Simulation summary

PBE run on Y2Re4SiGeC2 (space group Amm2) finished: formation energy = -0.39 eV atom⁻¹